DFT results

Formula, Symmetry, Case, Method, Result
InZr3N2, P6_3/mmc, face: (0 0 1), DFT-r2SCAN, surface energy of the most stable (001) termination 1.15 J m-2; work function Φ of the (001) surface (lowest-energy termination) 4.04 eV
Ir3In3Ge4, Im-3m, H interstitial, DFT-r2SCAN, H binding energy (one added atom) -0.21 eV; ΔV on adding one H atom 3.7 Å^3; ΔM_tot of the cell on adding one H atom 0.00 μB
SrCaTeSe, R3m, -, r2SCAN+rVV10, G 29 GPa; E-modulus 71 GPa
LiVO3, P2_1/c, -, r2SCAN+U, G 24 GPa; E-modulus 62 GPa